| formula | method | remark | 0 K thermochemical threshold energy [eV] |
|---|---|---|---|
| gas-phase electron–SiOI₂ collision process yielding the SiOI⁺ fragment ion, a neutral I atom and 2 free electrons | PBE0-D3(BJ)//ωB97X-D3(BJ) | not checked against measurements | 11.54 |
| gas-phase EI fragmentation pathway BH₂(NCO) + e⁻ → BH(NCO) + H⁺ + 2e⁻ | r2SCAN-D4//ωB97X-D3(BJ) | not checked against measurements | 17.72 |
| formation of the PO₂⁺/Br⁻ ion pair in electron collisions with free PO₂Br molecules | ωB97M-V//ωB97X-D3(BJ) | not checked against measurements | 10.34 |
| gas-phase dissociative ionization e⁻ + HfCp2(NH2) → HfCp(NH2) + Cp⁺ + 2 e⁻ | PBE0-D3(BJ)//ωB97X-D3(BJ) | not checked against measurements | 12.91 |
| reaction PO(OH)(g) + e⁻ → PO(g) + OH⁻(g) | CCSD(T)//ωB97X-D3(BJ) | not checked against measurements | 2.94 |
| gas-phase dissociative ionization e⁻ + Al(CH2tBu)Cl2 → AlCl2 + CH2tBu⁺ (rearranged) + 2 e⁻ | PBE0-D3(BJ)//ωB97X-D3(BJ) | not checked against measurements | 9.71 |
| formation of the YBr⁺/O⁻ ion pair in electron collisions with free YOBr molecules | B2GP-PLYP-D3(BJ)//ωB97X-D3(BJ) | not checked against measurements | 11.77 |
| gas-phase dissociative ionization e⁻ + BMeCl → BCl + CH3⁺ + 2 e⁻ | CCSD(T)//ωB97X-D3(BJ) | not checked against measurements | 12.41 |